When S-site N (N_S) (site 1 of 2) in In₃Se₂S₂ in R3m, no. 160 (on 1 of 8 sublattice sites) is calculated with SG4 (remark: doubtful: it includes the strain energy of another functional's geometry), the substitutional energy is 1.26 eV. When Au substituting for Ag in Zr2AgSe4 in I41/amd (1 in 4) is calculated with PET-OMat-S (machine-learned potential), the substitutional energy is 0.41 eV. When Zn-site Ga (Ga_Zn) in Li₂ZnSi in P-3m1, no. 164 (on 1 of 18 sublattice sites) is calculated with PET-MAD-S 1.6 (machine-learned potential), the substitutional energy is 0.07 eV. We ran r2SCAN on Pt-site Ir (Ir_Pt) in Y₅Pt₂Ag in Fmmm, no. 69 (on 1 of 8 sublattice sites) and found that its substitutional energy is 0.58 eV. We ran r2SCAN on Se-site Te (Te_Se) (6-fold site) in Y₄Se₃O₂ in C2/m, no. 12 (on 1 of 9 sublattice sites) and found that its substitutional energy is 1.60 eV. We ran MACE-MPA-0 (machine-learned potential) on W-site Zr (Zr_W) in tungstenite (WS₂) in P6₃/mmc, no. 194 (on 1 of 8 sublattice sites) (remark: doubtful: it includes the strain energy of another functional's geometry) and found that its substitutional energy is -0.50 eV. When Ga-site Zn (Zn_Ga) (site 4 of 5) in Ga₅AlNP₅ in Pm, no. 6 (on 1 of 10 sublattice sites) is calculated with HSE06 (remark: doubtful: it includes the strain energy of another functional's geometry), the substitutional energy is 1.36 eV. When Sn-site Pb (Pb_Sn) in Ba₂ZrSnO₆ in Fm-3m, no. 225 (on 1 of 4 sublattice sites) is calculated with r2SCAN+rVV10, the substitutional energy is 3.11 eV. When Rh-site Y (Y_Rh) in TiRh₃ in Pm-3m, no. 221 (on 1 of 24 sublattice sites) is calculated with PBEsol, the substitutional energy is 1.10 eV. We ran HSE06 on Zn-site Al (Al_Zn) (next to 4 Ir and 4 Zn) in TaIrZn₂ in F-43m, no. 216 (on 1 of 16 sublattice sites) (remark: doubtful: it includes the strain energy of another functional's geometry) and found that its substitutional energy is -0.59 eV. When Cu-site Au (Au_Cu) in Ti₂CuSn in P4/mmm, no. 123 (on 1 of 8 sublattice sites) is calculated with MACE-MPA-0 (machine-learned potential), the substitutional energy is -0.51 eV. We ran HSE06+D3(BJ) on Nb-site Fe (Fe_Nb) in TaNbMo₂S₈ in Pmm2, no. 25 (on 1 of 4 sublattice sites) and found that its substitutional energy is 2.46 eV.